Computed values

We ran RPBE//r²SCAN+rVV10 on the reaction CdBr* + F* → Cd vacancy + CdFBr(g) at a top Cd atom (originally bonded to 7 F) on CdF2(111) (1.50 nm² cell) (remark: not checked against measurements) and found that its desorption energy of the etching product is 2.12 eV. When the reaction Mg(tfac)2* → Mg vacancy + Mg(tfac)2(g) (tfac = trifluoroacetylacetonate) at a top Mg atom (originally bonded to 5 Cl) on MgCl2(10-14) (1.56 nm² cell) is calculated with HSE06-D3(BJ)//r²SCAN+rVV10 (remark: not checked against measurements), the desorption energy of the etching product is 2.35 eV. When the reaction Hf(CH3COO)3* + F* → Hf vacancy + HfF(CH3COO)3(g) at a top Hf atom (originally bonded to 6 F; already out on the surface, 6.3 Å from its lattice site) on fluorinated monoclinic HfO2(-111), with 18.3 F per nm² (in a rebuilt form of the surface, 1.31 nm² cell) is calculated with HSE06-D3(BJ)//r²SCAN+rVV10 (remark: not checked against measurements; includes a rearrangement of the surface; the last uptake includes an O atom's return to its site; the surface has many rebuilt forms, and lower ones may exist; the surface is metastable, as it has a lower form), the desorption energy of the etching product is 4.00 eV. When the reaction Zn(CH3COO)2* → Zn vacancy + Zn(CH3COO)2(g) at a top Zn atom (originally bonded to 5 F) on ZnF2(110) (1.65 nm² cell) is calculated with RPBE//r²SCAN+rVV10 (remark: not checked against measurements; a state may be metastable), the desorption energy of the etching product is 1.07 eV.